Computed values

We ran DFT (PBEsol) on NbSi2CGe2 (P3m1) (on the lattice of ZrSi2CGe2) and found that its DOS within ~0.2 eV of EF is 0.418 states/eV per atom.